Computed values

- PdGeBi(100) (space group C2/m), film thickness 8.8 Å: r2SCAN γ_surf 0.50 J/m2
- Cd4HgSeTe4(100) (space group Imm2), film thickness 4.5 Å: PET-MAD-S 1.6 (machine-learned potential) γ_surf 0.22 J/m2